Calculated properties

r2SCAN run on Tm5ZrMnCo9Si2 [R3m] finished: bulk modulus B0 = 122 GPa
r2SCAN+U+rVV10 run on FeOBr [P3m1] finished: magnetisation μ₀M with spins free to rotate = 0.00 T, net moment per magnetic atom from an unconstrained noncollinear calculation = 0.00 μ_B
r2SCAN run on VZnC [P2_1/m] finished: E_form = -0.33 eV atom⁻¹
r2SCAN run on CrNb11O12 [I4/mmm] finished: largest site-resolved magnetic moment = 2.13 μ_B, μ_0M_s = 0.00 T, magnitude of the spin polarization at the Fermi level = 0.00 %
r2SCAN+rVV10 run on MoAgAsS [P3m1] finished: net magnetization = 0.00 Bohr magnetons per atom
r2SCAN run on Mn2IrPd [P4/mmm] finished: net magnetization = 0.08 Bohr magnetons per atom
r2SCAN+U run on Mn2FeRe2F15 [R3c] finished: bulk modulus B0 = 22 GPa
r2SCAN run on YMo2N3 [P6_3/mcm] finished: calculated band gap = 0.00 eV
HSE06 run on NiO [Fm-3m] finished: calculated band gap = 4.58 eV; vs measured: band gap 3.7 eV (rock salt)
r2SCAN+rVV10 run on Ge2Bi5 [R-3m] finished: calculated band gap = 0.00 eV
r2SCAN, harmonic run on BaH2 [P6_3/mmc] finished: lowest zone-center optical phonon frequency from r2SCAN (imaginary modes shown as negative) = 78 cm^-1, largest vibrational wavenumber at the Brillouin-zone centre (r2SCAN, LO shift omitted) = 960 cm^-1, lowest cell-doubling phonon frequency (r2SCAN, negative if imaginary) = -128 cm^-1, r2SCAN imaginary soft-mode frequency (most negative value, 0 if none) = -128 cm^-1, max. phonon freq. (r2SCAN) = 1079 cm^-1
r2SCAN+rVV10 run on K2TiO2Se [Cmcm] finished: net magnetization = 0.00 Bohr magnetons per atom
r2SCAN+rVV10 run on GeTaS4 [Amm2] finished: ρ = 4.79 g cm⁻³, formation energy with respect to competing phases = 33 meV/atom, E_coh = 4.89 eV atom⁻¹, D(EF) = 0.14 per eV per atom
r2SCAN+U run on NaCo2O4 [I4_1/amd] finished: largest site-resolved magnetic moment = 1.06 μ_B, μ_0M_s = 0.00 T, FM stabilisation energy against the most favourable competing order = -2 meV per magnetic atom; vs measured: Na0.5CoO2 (alloy, Pmmn): ordered moment 0.34 μB (for Co, Co1 site (larger moment), low temperature, neutron diffraction)
r2SCAN+rVV10 run on VSb2Se7 [P-1] finished: ρ = 4.84 g cm⁻³, formation energy with respect to competing phases = 56 meV/atom, E_coh = 3.29 eV atom⁻¹
r2SCAN run on CaPd2O2(SeO4) [P-1] finished: calculated direct band gap = 0.24 eV